| Compound | Symmetry | Method | Result |
|---|---|---|---|
| CaMgPt2Si2 | P-3m1 | r2SCAN | mean Bader basin volume V_Bader of Ca 13.8 Å3; mean Bader basin volume V_Bader of Mg 5.1 Å3; mean Bader basin volume V_Bader of Pt 28.3 Å3; mean Bader basin volume V_Bader of Si 16.5 Å3 |
| monoclinic YSbO4 | C2/c | r2SCAN | mean Bader basin volume V_Bader of Y 12.1 Å3; mean Bader basin volume V_Bader of Sb 9.5 Å3; mean Bader basin volume V_Bader of O 13.2 Å3 |